First-principles data

[PBEsol] Zr4GeAs7 (Pm, monoclinic): DOS near EF (about ±0.4 eV) = 0.231 states/eV per atom
[PBEsol] CoAuAg2 (Pmm2, orthorhombic), ↑↓↑↓ spin stacking of (010) planes: DOS near EF (about ±0.4 eV) = 0.926 states/eV per atom, largest local spin magnetic moment μ_spin = 1.721 μB, energy relative to the ferromagnetically initialized state = 14.47 meV per Co atom
[revPBE] CrNbVN3 (P-62m, hexagonal): DOS near EF (about ±0.4 eV) = 0.348 states/eV per atom, spin polarization ratio near the Fermi energy = 30.03 %, largest local spin magnetic moment μ_spin = 1.256 μB
[PW91] Nb3W3C5 (Cm, monoclinic), +2.4% [100] uniaxial strain: DOS near EF (about ±0.4 eV) = 0.416 states/eV per atom